Calculated properties

When FeCl3 (R-3) at ambient pressure is measured, the ordered moment is 4.3 μB (for Fe, 4.2 K). At the SCAN level, ferric chloride [#221] (external pressure of 6 GPa) shows a largest spin moment on one atom of 3.717 μB.
According to PBE+U, Li₃TlV₂O₆ [#7] has a largest spin moment on one atom of 1.050 μB.
According to r2SCAN, Cs₄NiO₃ [#2] has a largest spin moment on one atom of 1.430 μB.
At the r2SCAN level, Sr2LuCr3O8 [P4/mmm] shows a largest spin moment on one atom of 2.710 μB.
According to PBE+U, MgFeTi₂O₆ [#1] has a largest spin moment on one atom of 3.730 μB.
At the PBE+U level, CuNi₂O₃ [#12] (remark: doubtful) shows a largest spin moment on one atom of 1.749 μB.
According to PBE+U, K₂MnNiF₈ [#14] has a largest spin moment on one atom of 3.080 μB.
In the lab, La2CoO4 (Cmce) shows an ordered moment of 2.9 μB (for Co). According to TPSS, La₂CoO₄ [#64] (Cmc21 symmetry before relaxation) has a largest spin moment on one atom of 1.182 μB.